When a C atom (bonded to 2 H and 2 C; one of 2 alike) of intact adsorbed (benzene)(1,3-cyclohexadiene)ruthenium on bare TiN (100) substrate (coverage 0.86 per nm²) is calculated with r2SCAN on r2SCAN+rVV10 geometries (remark: partly dissociated, with a bond stretched by over 18%), the ground-state Bader charge of C is 0.07 e.
When substitutional magnesium on an tantalum site in a-Ta₄N₅ (mean over sites) is calculated with RPBE on r2SCAN geometries (remark: not checked against measurements; a learned potential made the glass), the substitution energy relative to bulk Mg and bulk Ta is 0.17 eV.